Crystal & Case & Theory & Remark & Mean anion displacement relative to the cations [angstrom] & Path-averaged effective charge of an anion [e] \\
\hline
polar orthorhombic (Pca21) Hf$_{0.5}$Zr$_{0.5}$O$_2$ with Ca on 3.12% of the cation sites and W on 3.12% of the cation sites & cell relaxed to zero stress, single Hf$_{15}$Zr$_{15}$CaWO$_{64}$ SQS, all units switched together through Pbcm, oxygen penetrating the cation planes & r2SCAN+rVV10 & - & 0.699 & -2.03 \\
polar orthorhombic (Pca21) ZrO$_2$ with Sc on 6.25% of the cation sites and H on 3.12% of the anion sites & σ = 0, Zr$_{30}$Sc$_2$O$_{62}$H$_2$ SQS (one configuration), homogeneous P reversal through P4_2/nmc & r2SCAN+rVV10 & - & 0.565 & -1.90 \\
polar orthorhombic (Pca21) ZrO$_2$ with Nb on 6.25% of the cation sites and N on 3.12% of the anion sites & cell relaxed to zero stress, single Zr$_{30}$Nb$_2$O$_{62}$N$_2$ SQS, all units switched together through Pbcm, oxygen penetrating the cation planes & r2SCAN+rVV10 & - & 0.691 & -2.02 \\
polar orthorhombic (Pca21) HfO$_2$ with Y on 6.25% of the cation sites and H on 3.12% of the anion sites & σ = 0, Hf$_{30}$Y$_2$O$_{62}$H$_2$ SQS (one configuration), homogeneous P reversal through P4_2/nmc & r2SCAN+rVV10 & - & 0.554 & -1.88 \\
polar Pca2₁ Hf$_{0.5}$Zr$_{0.5}$O$_2$ containing Gd on 12.5% of cation sites together with compensating O-site vacancies on 3.12% of O sites & biaxially strained (+2%) (111) film, single Hf$_{14}$Zr$_{14}$Gd$_4$O$_{62}$ SQS, coherent polarization reversal, O-crossing path through Pbcm (cation planes traversed) & r2SCAN+rVV10 & the polar phase is strongly distorted & 0.830 & -2.01 \\